First-principles data

Crystal  Space group  Theory  Result
HfSeTe  P21/m  r2SCAN+rVV10  D(EF) with spin-orbit interaction 0.04 per eV per atom
AuNb2Pt  P4/mmm  DFT-r2SCAN  D(EF) with spin-orbit interaction 0.65 per eV per atom
CsFeUSe3  Cmcm  r2SCAN+rVV10  D(EF) with spin-orbit interaction 0.34 per eV per atom
MgAu3Ga  Pmmn  DFT-r2SCAN  D(EF) with spin-orbit interaction 0.33 per eV per atom
Hf3Fe2Zn  P4/mmm  DFT-r2SCAN  D(EF) with spin-orbit interaction 0.50 per eV per atom; atomisation energy per atom including spin-orbit effects 4.98 eV/atom
TiPtZnAl  F-43m  DFT-r2SCAN  D(EF) with spin-orbit interaction 0.45 per eV per atom; atomisation energy per atom including spin-orbit effects 4.40 eV/atom
Al5HfPd2  I4/mmm  DFT-r2SCAN  D(EF) with spin-orbit interaction 0.19 per eV per atom
KAgPaSe4  P21/m  r2SCAN+rVV10  D(EF) with spin-orbit interaction 0.14 per eV per atom
Nb6TaW5  Immm  DFT-r2SCAN  D(EF) with spin-orbit interaction 0.83 per eV per atom; atomisation energy per atom including spin-orbit effects 6.98 eV/atom
AgCl4OOs  P-1  r2SCAN+rVV10  D(EF) with spin-orbit interaction 0.52 per eV per atom
AlAu6Hf  C2/m  DFT-r2SCAN  D(EF) with spin-orbit interaction 0.21 per eV per atom
Sb8Sn3  R-3m  r2SCAN+rVV10  D(EF) with spin-orbit interaction 0.17 per eV per atom